a GaBSb<sub>2</sub>(11-20) slab [P3m1] (slab thickness = 4.0 Å) was studied in PBEsol, where its calculated E<sub>g</sub> equals 0.84 eV. Sn<sub>4</sub>GeSeTe<sub>4</sub> [R3m] was studied in LDA, where its calculated E<sub>g</sub> equals 0.36 eV. Within r2SCAN+rVV10, a nanosheet of boron monophosphide [Fmm2] (5L) is found to have a calculated E<sub>g</sub> of 0.80 eV. In experiments on bulk BP (adamantine, F-43m), the band gap is 2.0 eV (300 K). A nanosheet of Bi<sub>2</sub>Sb<sub>2</sub>Se<sub>3</sub>Te<sub>3</sub> [Cm] (layer count 1) was studied in HSE06@PBE, where its calculated E<sub>g</sub> equals 1.35 eV. Within HSE06@PBE, a SnSi<sub>2</sub>C<sub>3</sub>(100) slab [Imm2] (slab thickness = 9.7 Å) is found to have a calculated E<sub>g</sub> of 1.05 eV. Within PW91, PtCu [P-6m2] is found to have a calculated E<sub>g</sub> of 0.00 eV. CaIn<sub>2</sub> [P6<sub>3</sub>/mmc] was studied in PBEsol, where its calculated E<sub>g</sub> equals 0.00 eV. an α′-CoFe(110) slab (slab thickness = 12.1 Å) was studied in LDA (VWN), where its calculated E<sub>g</sub> equals 0.00 eV. When bulk CoFe (phase not stated) is measured, the band gap is 0 eV (metallic, no gap).